First-principles data

Sn on In's site near the interface of amorphous HfO2 on amorphous In3GaZn2O8, 6.3 Å into the amorphous In3GaZn2O8 from interface 2, at a site bonded to 5 O by TASK (remark: one site in one model; shallow levels aren't counted) → stable charge state q for any EF in the a-In3GaZn2O8 gap 1 e